DD-PBE0 gives H interstitial in 3:1:1 (In:Ga:Zn) amorphous In-Ga-Zn oxide (realization no. 8 of the 168-atom cell, electron chemical potential at the CBM, atomic reference ½H₂) (remark: a learned potential made the glass; the activation energy is too high, to judge by measurements) a lowest formation energy plus long-range migration barrier (charge +1) of 0.36 eV.
HSE06 predicts that interstitial H in a-InGaZnO₄ at a reduced density of 4.75 g/cm³ (realization no. 2 of the 168-atom cell, electron chemical potential at the CBM, atomic reference ½H₂) (remark: a learned potential made the glass; the activation energy is too high, to judge by measurements) has a lowest formation energy plus long-range migration barrier (charge +1) of 0.73 eV.
HISS gives missing oxygen atom in amorphous In-Ga oxide with an In-to-Ga atomic ratio of 1:5 (realization no. 3 of the 180-atom cell, electron chemical potential at the CBM, atomic reference ½O₂) (remark: a learned potential made the glass; not checked against measurements; corrected for the glass's own relaxation) a lowest formation energy plus long-range migration barrier (charge +2) of 5.52 eV.
HSE06 (relaxed in HSE06) gives an O vacancy in amorphous In-Ga-Zn oxide (In:Ga:Zn = 4:1:1) (174-atom sample no. 5, Fermi level at the conduction band minimum, against ½O2) (remark: a learned potential made the glass; not checked against measurements; the highest saddle's energy is only estimated; a lower path may be missing) a lowest formation energy plus long-range migration barrier (charge +2) of 3.29 eV.
HSE06 (relaxed in HSE06) predicts that an O vacancy in amorphous Ga-Zn oxide (Ga:Zn = 1:1) (162-atom sample no. 6, Fermi level at the conduction band minimum, against ½O2) (remark: a learned potential made the glass; not checked against measurements) has a lowest formation energy plus long-range migration barrier (charge +2) of 5.10 eV.
HISS gives oxygen vacancy in amorphous In–Ga–Zn–O (In:Ga:Zn = 1:2:1) (realization no. 7 of the 171-atom cell, electron chemical potential at the CBM, atomic reference ½O₂) (remark: a learned potential made the glass; not checked against measurements) a lowest formation energy plus long-range migration barrier (charge +2) of 5.07 eV.
HSE06 (relaxed in HSE06) gives oxygen vacancy in amorphous In–Ga–Zn–O (In:Ga:Zn = 2:1:1) (realization no. 5 of the 171-atom cell, electron chemical potential at the CBM, atomic reference ½O₂) (remark: a learned potential made the glass; not checked against measurements) a lowest formation energy plus long-range migration barrier (charge +2) of 3.39 eV.
r²SCAN gives missing oxygen atom in amorphous In-Ga oxide with an In-to-Ga atomic ratio of 1:2 (realization no. 6 of the 180-atom cell, electron chemical potential at the CBM, atomic reference ½O₂) (remark: a learned potential made the glass; not checked against measurements; corrected for the glass's own relaxation) a lowest formation energy plus long-range migration barrier (charge +2) of 3.94 eV.